Calculated properties

* Au3PS4 (P-43m): DFT-HSE06 E_f 0.04 eV per atom
* K₂SrLa₃Ca₆ (I4mm): DFT-HSE06 density of electronic states g(E) within roughly 0.4 eV on either side of the Fermi level 1.010 states/eV per atom